Computed values

According to HSE06 on r²SCAN geometries, an In atom (bonded to 6 O; 2.50 Å from the defect) at interstitial H (charge -1; as a hydroxyl; nearest metals In at 2.4 Å, In at 2.5 Å, Ga at 2.8 Å, In at 2.9 Å and In at 3.0 Å) in amorphous In-Ga oxide (In:Ga = 1:1) (remark: such values missed their lab check, which had only other elements; a learned potential made the glass; it may ionize in a larger cell; metals trap two of the electrons, and in HSE06 such forms are almost never as stable as charge +1; includes a lasting rearrangement of the glass) has a C_Q (e²qQ/h) of ¹¹⁵In of -125 MHz.
According to r²SCAN+rVV10, a free-standing (100) film of 6 cation layers cut from polar orthorhombic (Pca21) HfO2 (polar axis c, 2×1 cell, bare) (remark: not checked against measurements) has a ⟨d_bond⟩ in cation layer 1 from the surface (both faces averaged) of 2.046 Å, a ⟨d_bond⟩ in cation layer 2 from the surface (both faces averaged) of 2.108 Å and a ⟨d_bond⟩ in cation layer 3 from the surface (both faces averaged) of 2.121 Å.
At the GGA-PBEsol level, scandium-doped wurtzite GaN (25% of cation sites) ((0001) layer biaxially strained by 0%, one Ga36Sc12N48 quasirandom cell, no configurational averaging) (remark: not checked against measurements) shows a static dielectric constant in the c-plane, strain-clamped of 10.98 and an εzz (static, z ∥ c) at constant strain of 13.21.
According to harmonic transition-state theory on rev-vdW-DF2, CH2CC(O)CCHCHC* → CHCC(O)CCHCHC* + H* on Ir(111) (remark: this method missed its lab check on barriers) has a log10 k_fwd (s⁻¹) at 200 °C of 9.1, a log10 k_fwd (s⁻¹) at 300 °C of 9.8, a log10 k_fwd (s⁻¹) at 400 °C of 10.3 and a log10 of the backward rate constant in site⁻¹ s⁻¹ at 300 °C and unit coverages of 7.2.
According to LAK on r²SCAN geometries, an In atom (bonded to 5 O at 2.02 to 2.23 Å) in a-InGaZnO (In:Ga:Zn = 10:1:1) (melt-quench model no. 1, without defects) (remark: such values missed their lab check, which had only other elements; a learned potential made the glass) has a C_Q (e²qQ/h) of ¹¹⁵In of 187 MHz.
According to PBE0-D3(BJ)//ωB97X-D3(BJ), the gas-phase dissociative ionization e⁻ + BCl2(OSiMe3) → BCl2 + OSiMe3⁺ (rearranged) + 2 e⁻ (remark: not checked against measurements) has a thermochemical threshold at 0 K of 12.34 eV.
According to r²SCAN, an O atom (of a hydroxyl; neighbours Ga at 1.88 Å (which has 4 O), In at 2.15 Å (4 O); H at 0.966 Å; 0.97 Å from the defect) at interstitial H (charge -1; as a hydroxyl; nearest metals Ga at 2.4 Å, In at 2.6 Å, Zn at 2.9 Å, Ga at 3.1 Å and Ga at 3.3 Å) in a-InGaZnO (In:Ga:Zn = 1:1:2) (remark: not checked against measurements; a learned potential made the glass; metals trap two of the electrons, and in HSE06 such forms are almost never as stable as charge +1; includes a lasting rearrangement of the glass; without the cell's charged background, about 0.2 eV higher per unit of positive charge; with the core hole its sign may differ) has an O 1s BE shift (initial state only) vs. mean O BE of the defect-free film of 0.86 eV and a defect-induced initial-state shift in the O 1s binding energy of the same atom of 1.13 eV.
According to r²SCAN+rVV10//rev-vdW-DF2, SiH4* → SiH3* + H* on Si-terminated C54-TiSi2(111) (8.8 preadsorbed Si/nm²) (surface cell area 1.36 nm²) (remark: the same calculation in rev-vdW-DF2 missed its lab check on clean surfaces' barriers; the clean surface's value is doubtful; it binds differently on the clean surface) has a transition-state energy relative to that on the clean surface, both referenced to the gas phase of 1.06 eV.
At the CCSD(T)//ωB97X-D3(BJ) level, gaseous Mo(CO)(N2) (name: carbonyl(dinitrogen)molybdenum) (remark: not checked against measurements; a ground state's spin is unsure; spin-contaminated) shows an electron affinity at the fixed neutral geometry of 0.81 eV.
At the r²SCAN level, an O atom (bonded to 3 Ga; 2.90 Å from the defect) at an O vacancy holding two H (charge 0; as two H on metals; the missing O was bonded to 3 Ga; nearest metals Ga at 1.6 Å, Ga at 2.0 Å, Ga at 2.1 Å, Ga at 3.5 Å and Ga at 3.5 Å) in a-GaZnO (Ga:Zn = 5:1) (remark: such values missed their lab check; a learned potential made the glass) shows a ¹⁷O C_Q of 3.26 MHz and a quadrupolar asymmetry of 0.22.
At the LDA level, wurtzite GaN with Zn on 12.5% of the cation sites and Ti on 12.5% of the cation sites (stress-free, one quasi-random Ga36Zn6Ti6N48 cell, single domain) (remark: the same calculation in r2SCAN+rVV10 missed its lab check) shows a piezoelectric strain constant d33 of 4.7 pm/V, a piezoelectric strain constant d31 of -2.2 pm/V, a piezoelectric strain constant d15 of -3.2 pm/V and a d33,f (clamped film, along c) of 3.15 pm/V.
At the RPBE level, a 3-atom Rh cluster on TiN(111), with a full layer of O in the places of the next N, and H on one O in three (no chemical reaction with the support) (remark: the same calculation in r2SCAN+rVV10 missed its lab check; rests on an intact structure that is metastable against reacting with the surface; its magnetic state differs between methods; an idealized termination) shows an energy of the heaped or upright form less the flat-lying form of -0.91 eV.